Calculations on the band of the Si-H stretch of SiH3 bonded to O (the lower in wavenumber of 2 such; one mode per cell) at the reacting site before the step O-H* + O-SiH3* → (O)2SiH2* + H2 (earlier: SiH3(NiPr2) binds at O-H and loses NiPr2 as HNiPr2) on a-SiO2 surface at a coverage of 4.1 OH/nm² (1.5 nm² cell) with r2SCAN+rVV10 (remark: one small patch, and a learned potential made the glass) yield a mean length of the stretching bonds of 1.484 Å and a Cartesian force constant between the bond's two atoms (along the bond) of 16.4 eV/Å².
Calculations on the polar Pca2₁ phase of ZrO2 with 12.5 cat.% Gd and compensating vacancies on 3.12% of O sites (stress-free, one quasi-random Zr28Gd4O62 cell, single domain, axis 1 the long one and 3 along the polarization as counted from fluorite) with HSE06 (remark: not checked against measurements; a more distorted form of the stress-free polar phase is lower) yield an elastic constant C11 of 318 GPa, an elastic constant C22 of 366 GPa, an elastic constant C33 of 380 GPa, an elastic constant C23 of 132 GPa, an elastic constant C13 of 106 GPa and an elastic constant C12 of 129 GPa.
With ωB97X-D3(BJ), we obtain for the gas-phase addition WO2Cl2 + SiH2Cl2 → WO(SiH2ClO)Cl3 a Hirshfeld charge on the W in the product of 0.72 e and a Hirshfeld charge on the Si in the product of 0.43 e.
With transition-state theory on ωB97M-V//r2SCAN+rVV10, we obtain for the reaction HCOOH → O2CH* + H* (by O-H scission, opening one of the surface's Si-N bonds) on amorphous Si3N4 with 4.3 NH2 and 4.3 NH per nm² (1.16 nm² cell, gas at 10 Pa) (remark: r2SCAN+rVV10 missed its lab check on sticking probabilities; its edge-sharing tetrahedra may be unusually reactive; one patch of a glass that a learned potential made; the product can fall back, so it assumes a further step that takes 1 s; the saddle may be that of another motion; the slab has a lower form; with estimated vibrations) a log10 of the net rate per site in s⁻¹, ignoring competing reactions (150 °C) of -2.9, a log10 of the net rate per site in s⁻¹, ignoring competing reactions (250 °C) of -4.9, a log10 of the net rate per site in s⁻¹, ignoring competing reactions (350 °C) of -6.2 and a log10 of the net rate per site in s⁻¹, ignoring competing reactions (450 °C) of -7.2.